| crystal | symmetry | case | theory | remark | result |
|---|---|---|---|---|---|
| B$_5$P$_2$As$_2$Sb | No. 44 | - | DFT-r2SCAN | - | lowest optical-branch frequency at the BZ center (negative for an imaginary mode) 115.8 1/cm |
| AlB$_3$N$_4$ | No. 6 | +2% [100] uniaxial strain, lateral dimensions fixed | rev-vdW-DF2 | - | effective mass of electrons 0.75 mₑ |
| ordered Mg$_{0.625}$Zn$_{0.375}$O | No. 160 | - | DFT-r2SCAN | doubtful: it includes the strain energy of another functional's geometry | E$_{form}$ -2.43 eV per atom |
| In$_3$TlAs$_4$ | No. 156 | - | SevenNet-0 (machine-learned potential) | - | lowest optical-branch frequency at the BZ center (negative for an imaginary mode) 27.67 1/cm |